DFT results

We ran r2SCAN+rVV10 on the etch step (*Ge)(*Si)(*SiF)SiF → the surface without it + SiF2(g) (SiF2 leaving, with its neighbour's F; Ge in place of one of the site's Si neighbours) on Si(100)-(2×1):F with one F on each dimer atom (periodic surface cell, 1.18 nm² in area) (remark: this method missed its lab check on desorption; for the first to leave a perfect terrace) and found that its net reaction energy after product desorption is 4.75 eV.
When the reaction O-H* + Mo(PhEt)2 → O-Mo(PhEt)(PhEt·H)* (Mo(PhEt)2 = bis(ethylbenzene)molybdenum) at a full inhibitor layer of aniline (bound by aniline + OH* → C6H6N* + H2O; 4.5 per nm²) on amorphous Al2O3 surface with an OH density of 7.2 nm⁻² (1.11 nm² of surface per supercell) is calculated with optB88-vdW//r2SCAN+rVV10 (remark: not checked against measurements; a structure isn't fully relaxed; a surface atom is drawn up, over an unknown barrier; crowded by its periodic images; from a constrained structure, not a true saddle; one patch of a glass that a learned potential made; the slab has a lower form), the energy barrier with respect to the adsorbed state is 9.52 eV.
When an O atom (of a hydroxyl; neighbours Zn at 1.99 Å (which has 4 O), In at 2.13 Å (5 O), Zn at 2.41 Å (5 O); H at 1.000 Å; 1.0 Å from the defect) at interstitial H (charge +1; as a hydroxyl; nearest metals Zn at 2.4 Å, Zn at 2.4 Å, In at 2.6 Å, Zn at 2.8 Å and Zn at 2.9 Å) in In-Ga-Zn oxide (amorphous, 3:1:1 metal atomic ratio) is calculated with LAK on r2SCAN geometries (remark: such values missed their lab check; a learned potential made the glass; the sign means little, as η is near 1), the nuclear quadrupole coupling constant C_Q of ¹⁷O is -4.00 MHz and the asymmetry parameter η of the electric field gradient tensor is 0.94.
When indium-doped wurtzite GaN (50% of cation sites) (zero pressure, single Ga24In24N48 SQS realization, lowest switching path found with all atoms free to move independently, 48 f.u.) is calculated with DFT-PBEsol (remark: not checked against measurements), the polarisation switching barrier is 95.3 meV per formula unit.